Simulation summary

Measurements on HgS (sphalerite, F-43m) find an electron mass of 0.045 m_e. Within PBEsol+D3(BJ), alpha-HgS is found to have a me* of 0.33 m₀.
A sheet of SnO was studied in DFT (PBEsol) (remark: doubtful), where its b-axis length equals 3.769 Å.
Within PET-OMat-S+D3(BJ) (machine-learned potential), Cu2GaAlTe4 in I-4, no. 82 (remark: without LO-TO splitting) is found to have a maximum zone-center phonon frequency (no LO-TO splitting) of 311 1/cm.
In2GaAsSb2 in Imm2, no. 44 (+1.2% biaxial strain in the (010) plane) was studied in DFT (PBEsol), where its V/N equals 30.8 Å3/atom.
Within DFT (PBEsol), CuGaCd in Pmmm, no. 47 (-2.25% biaxial strain in the (001) plane) is found to have a V/N of 17.0 Å3/atom.
Ca2FeVO6 in P4/mmm, no. 123 was studied in PET-OMat-S (machine-learned potential), where its elastic stiffness coefficient c44 equals 60.81 GPa.
In the lab, unstrained Ge (diamond, Fd-3m) shows a highest zone-centre phonon of 300.7 cm⁻¹ (single crystal, 298 K, Raman scattering). Within r2SCAN meta-GGA, 4H-Ge in P63/mmc (+2% biaxial strain in the (0001) plane, other dimensions held) (remark: without LO-TO splitting) is found to have a maximum zone-center phonon frequency (no LO-TO splitting) of 281 1/cm.
Within PET-OMAD-S (machine-learned potential), zinc blende SiGe (+2% uniaxial strain along [111], other dimensions held) is found to have a softest optical mode frequency at q = 0 (negative if unstable) of 390.3 1/cm.